formula	space group	theory	average frequency weighted by the Ag partial VDOS [1/cm]	average frequency weighted by the Al partial VDOS [1/cm]	average frequency weighted by the Si partial VDOS [1/cm]	average frequency weighted by the O partial VDOS [1/cm]
AlAgSiO4	#82	r²SCAN	79	480	587	506